Computed values

formula & theory & remark & result \\
\hline
Hf (0001) bonded to C-terminated W₂C (110) (ζ-Fe2N structure) & r2SCAN+rVV10 & - & interfacial distance 1.51 angstrom \\
Au(111) on W5Si3(101) (W5Si3 structure) & r2SCAN+rVV10 & - & work of interfacial separation per unit area 2.75 J m-2; work of adhesion W_ad (at most 2γ_metal) 2.45 J m-2; Young–Dupré contact angle 0 °; interfacial distance 2.02 angstrom \\
R-3c Al2O3(0001) on Im-3m Nb(111) & r2SCAN+rVV10 & this method missed its lab check & film material's bulk k-value (static, out-of-plane) 11.2; clamped-ion bulk permittivity of the film material in the film thickness direction 3.08 \\
HfB₁₂ (100) (Fm3̄m) deposited on CuMnAs (001) (P4/nmm) & r2SCAN+rVV10 & - & interface separation energy 3.59 J m-2; minimum atom–atom distance between film and substrate 2.19 angstrom; contact potential difference Φ(film) − Φ(substrate) -0.54 eV \\